formula & space group & system & method & remark & density of states within about 0.2 eV of the Fermi level [states/eV per atom] \\
\hline
InGa2N2As & #44 & (010) face, 7.3-Å-thick slab & HSE06 hybrid DFT & - & 0.095 \\
Zr3Ir2NiZnAl2 & #38 & (010) face, 6.1-Å-thick slab & DFT (PBEsol) & - & 0.799 \\
SrGa5 & P6/mmm & (10-10) surface, 11.8 Å film & r2SCAN+SOC & doubtful & 0.481 \\
Ta8Ru & #139 & (110) face, 13.8-Å-thick slab & BEEF-vdW & - & 1.029 \\